DFT results

Compound, Symmetry, Method, Remark, Formation enthalpy [eV/atom], measured
L12 FeNi₃, Pm3̄m, BLYP, doubtful: it includes the strain energy of another functional's geometry, -0.07, -
NiGe, F4̄3m, MACE-MPA-0 (machine-learned potential), -, 0.29, -
Ge₁₁Sn, P3m1, PBE, -, 0.04, -
theta-TaN, P6̄m2, PBEsol, -, -1.38, TaN (phase not stated): formation enthalpy = -58.2 kcal/mol (298 K)